B1 magnesium oxide, vanadium atom occupying a Mg lattice site, in its lowest form at each charge; DFT-HSE06 (remark: the supercell may bias an open shell's anisotropy; not checked against measurements); slope of the formation energy with tensile biaxial strain in the (001) plane (charge +2, Fermi level at the valence band top, minimum over orientations) -34 meV/%; slope of the formation energy with tensile biaxial strain in the (001) plane (charge +2, Fermi level at the valence band top, maximum over orientations) -19 meV/%; slope of the formation energy with tensile strain under uniaxial stress along [110] (charge +2, Fermi level at the valence band top, minimum over orientations) -16 meV/%; slope of the formation energy with tensile strain under uniaxial stress along [110] (charge +2, Fermi level at the valence band top, maximum over orientations) -9 meV/%
m-hafnium oxide, Mg atom occupying a Hf lattice site neighboring a Ti atom occupying a Hf lattice site, in its lowest form at each charge; DFT-r2SCAN (remark: the pair may not be bound; the supercell may bias an open shell's anisotropy; not checked against measurements); slope of the formation energy with tensile biaxial strain in the (001) plane (charge -3, Fermi level at the valence band top) -48 meV/%; slope of the formation energy with tensile strain under uniaxial stress along [100] (charge -3, Fermi level at the valence band top) -127 meV/%
α-Al2O3 [R-3c], C on O's site next to C on O's site, in its lowest form at each charge; DFT-r2SCAN (remark: the supercell may bias an open shell's anisotropy; not checked against measurements); slope of the formation energy with tensile biaxial strain in the (001) plane (charge 0) -300 meV/%; slope of the formation energy with tensile strain under uniaxial stress along [100] (charge 0, minimum over orientations) -136 meV/%; slope of the formation energy with tensile strain under uniaxial stress along [100] (charge 0, maximum over orientations) -68 meV/%
ZrSiO4 [I41/amd], P on Si's site next to a vacancy of O, in its lowest form at each charge; DD-r2SCAN (remark: the supercell may bias an open shell's anisotropy; not checked against measurements); slope of the formation energy with tensile biaxial strain in the (001) plane (charge 0) 20 meV/%; slope of the formation energy with tensile strain under uniaxial stress along [100] (charge 0, minimum over orientations) 1 meV/%; slope of the formation energy with tensile strain under uniaxial stress along [100] (charge 0, maximum over orientations) 18 meV/%